Calculated properties

Al₂Se₃ in I4₁md, neutral Al-site vacancy (VAl), simulation box of 30 atoms | MS1 (remark: doubtful) | total magnetization of the cell: 0.334 μB | highest spin magnetic moment among all atomic sites: 0.073 μB
Ta₂WCu in P4/mmm | GGA-PBEsol | Debye temperature from elastic wave velocities: 282.4 K